Ga2InSb3 (space group I-4m2, No. 119) / LDA / computed band gap Eg: 0.00 eV